Simulation summary

| Crystal | Symmetry | Theory | Result |
|---|---|---|---|
| Ba4YSn3O12 | Im-3m | DFT-r2SCAN | elastic stiffness C11 271 GPa; elastic stiffness C12 79.8 GPa; elastic stiffness C44 73.7 GPa |
| InPt4Gd | F-43m | DFT-r2SCAN | ωp 3.57 eV; square root of the mean-square Fermi velocity 3.98 ×10⁵ m/s; resistivity–mean free path product (ρλ) 16.2 ×10⁻¹⁶ Ω m²; charge-current spin polarization Pj 6 % |
| Pd3ScSr2Sb4 | P-4m2 | DFT-r2SCAN | average interband contribution to Im(ε) in the 800–2500 nm range 12 |
| Ga2PtNiCo2Mn2 | P-4m2 | DFT-r2SCAN | Mn spin moment magnitude (with SOC) 3.49 μB; Co spin moment magnitude (with SOC) 1.42 μB; Ni spin moment magnitude (with SOC) 0.58 μB; Pt spin moment magnitude (with SOC) 0.20 μB; total spin magnetic moment with spin-orbit coupling 10.18 μB per formula unit |